crystal & system & theory & remark & result \\
\hline
HCHO adsorbed on the Ni(111) surface & - & rev-vdW-DF2 & - & shortest adsorbate-to-substrate C–Ni bond distance 1.95 angstrom; shortest adsorbate-to-substrate O–Ni bond distance 1.97 angstrom; d(C–H) in the adsorbate 1.10 angstrom; d(C–O) in the adsorbate 1.38 angstrom \\
C2H2 adsorbed on bare NiAl(110) & coverage 1.08 per nm², intact & r2SCAN+rVV10 & - & shortest C(adsorbate)-Ni(surface) bond length 2.08 angstrom; shortest C(adsorbate)-Al(surface) bond length 2.01 angstrom; largest-magnitude change in C-C bond length on adsorption (signed) 0.194 angstrom; largest adsorption-induced change in C-H bond length 0.032 angstrom \\
SiI3CH2CHCH2 on δ-Ni2Si(100), Ni-terminated, in the b < a < c axis setting & - & rev-vdW-DF2 & some starts fell apart, so it may be short-lived & shortest adsorbate-to-substrate C–Ni bond distance 2.06 angstrom; shortest adsorbate-to-substrate I–Ni bond distance 2.52 angstrom; longest C-C bond length in the adsorbate 1.51 angstrom; d(C–Si) in the adsorbate 1.89 angstrom; max. Si-I bond length (adsorbate) 2.54 angstrom \\
acac adsorbed on Ni/Si-terminated NiSi(010) (axes b < a < c) & acac: acetylacetonate & rev-vdW-DF2 & - & shortest adsorbate-to-substrate C–Ni bond distance 2.18 angstrom; shortest adsorbate-to-substrate C–Si bond distance 1.99 angstrom; shortest adsorbate-to-substrate O–Si bond distance 1.68 angstrom; longest C-C bond length in the adsorbate 1.53 angstrom; max. C-O bond length (adsorbate) 1.45 angstrom \\